Computed values

crystal	symmetry	system	theory	remark	result
diamond cubic Si	Fd-3m	Ni on Si's site, charge -1, spin 1/2, about Cs symmetry, nucleus: Ni with 4 Si at 2.23 to 2.27 Å, part of the defect and with the most spin	HSE	not the lowest state that a search found; the ground state is unsure	net spin on the atom (in its Voronoi cell) 0.581 electrons; net s spin on the atom (in its PAW sphere) 0.002 electrons; net p spin on the atom (in its PAW sphere) 0.028 electrons; net d spin on the atom (in its PAW sphere) 0.467 electrons
V_O in an Mo(110)/m-HfO2(010)/Mo(110) stack with 5.6 extra O atoms per nm²	-	in the m-HfO2 dielectric, 6.8 Å from the terminating plane of the electrode at interface 1, first shell of 4 Hf, density per area 9.4×10¹³ cm⁻²	r²SCAN	one site in one model	charge state at the electrode's Fermi level 0.00 e; number of Bader electrons that the electrode gains from the defect 0.00; shortest distance across the vacancy, Hf-Hf 3.37 Å
OH-terminated α-cristobalite SiO2(101) with 4.9 OH nm⁻² as single silanols	-	reaction O-H* + Si2Cl6 → O-SiCl3* + SiHCl3 (first ligand exchange; SiCl3 = trichlorosilyl), calculated in a cell of 1.63 square nanometers	transition-state theory on r2SCAN+rVV10	this method missed its lab check on barriers; a higher saddle may lie on the way	log10 of the rate of crossing the barrier in s⁻¹ (from the gas at 1 Torr, per free site, 100 °C) -13.1; log10 of the rate of crossing the barrier in s⁻¹ (from the gas at 1 Torr, per free site, 200 °C) -10.5; log10 of the rate of crossing the barrier in s⁻¹ (from the gas at 1 Torr, per free site, 300 °C) -8.7; log10 of the rate of crossing the barrier in s⁻¹ (from the gas at 1 Torr, per free site, 400 °C) -7.4; log10 of the rate constant of crossing the barrier in s⁻¹ (from the adsorbed state, 100 °C) -8.1; log10 of the rate constant of crossing the barrier in s⁻¹ (from the adsorbed state, 200 °C) -3.9
unsupported (001) nanosheet comprising 2 cationic layers of orthorhombic Pca21-HfO2	-	polarization along c, 1 OH⁻ adsorbed on the positive surface and 1 H⁺ on the negative surface per 26 Å² cell	one-shot HSE06 on r2SCAN+rVV10 orbitals and geometries	not checked against measurements	surface energy (mean of both faces, relative to the crystal and free H2O at 0 K) 1.15 J/m²; energy relative to the bulk monoclinic (P21/c) phase and free H2O at 0 K 1010.3 meV per cation; energy of the crystal that it was cut from relative to the bulk monoclinic (P21/c) phase 71.9 meV per cation
β-Si3N4(0001) termination carrying 6.0 NH2 + 6.0 NH per nm²	-	C atom (in C12H30HfN3; bonded to 3 H and C; one of 6 alike) of the adsorbed product of the step N-H* + Hf(NEt2)4 → N-Hf(NEt2)3* + HNEt2, θ = 0.67 nm⁻²	PBEsol ΔSCF on r2SCAN+rVV10 geometries	its lab check passed, but had no case like this; the product may have lower forms	core-level C 1s binding energy (from the vacuum level of the adsorbate-free surface, calibrated to one measured line) 288.88 eV
polar Pca2₁ Hf0.5Zr0.5O2 containing Y on 6.25% of cation sites together with compensating O-site vacancies on 1.56% of O sites	-	ε_biax = +1%, (111) film, one Hf15Zr15Y2O63 SQS, monodomain, axes: 1 long, 3 along P (P = 0 in fluorite)	r2SCAN+rVV10	not checked against measurements	elastic constant C44 84 GPa; elastic constant C55 74 GPa; elastic constant C66 111 GPa
RhAl (rhodium aluminide)	Pm-3m	freestanding 2.95 nm (110) film, 14-layer slab	r²SCAN	-	density of states at the Fermi level 0.245 states/(eV atom)
non-crystalline In–Ga–Zn oxide with [In]:[Ga]:[Zn] = 1:3:6	-	In atom (neighbours O at 2.17, 2.17, 2.18, 2.19, 2.25 and 2.25 Å; nearest metal Zn at 2.98 Å; 4.71 Å from the defect) at an O vacancy (charge +1; the missing O was bonded to 4 Zn; nearest metals Zn at 1.9 Å, Zn at 2.0 Å, Zn at 2.3 Å, Zn at 2.5 Å and Zn at 2.6 Å)	LAK on r2SCAN geometries	a learned potential made the glass; it may ionize in a larger cell; this form is never the stable one in HSE06	net s spin on the atom (in its PAW sphere) 0.004 electrons; net p spin on the atom (in its PAW sphere) 0.000 electrons; net d spin on the atom (in its PAW sphere) 0.000 electrons